{"compound": "β-ZrF₄(100) with one added ZrF₄ unit", "system": "added Zr atom (originally bonded to 6 F) carrying 4 Br (the surface has 4 F fewer), cell area 1.54 nm²", "method": "r2SCAN+rVV10", "remark": "a state may be metastable", "Bader charge on Zr [e]": 2.37, "total ligand charge from Bader analysis [e]": -2.15, "Δz of the Zr atom (positive outward) [Å]": 0.84, "minimum Zr-surface bond length [Å]": 2.19, "number of remaining Zr–surface bonds": 2}